We ran mTASK on NiAs-type BaO (space group P63/mmc) and found that its calculated electronic band gap is 4.40 eV. Experiment gives BaO (phase not stated) a band gap of 3.8 eV (123 to 303 K).